Within PBEsol+D3(BJ), tetragonal Mg₂ZnCdS₄ [I-4, #82] is found to have a computed band gap of 2.29 eV.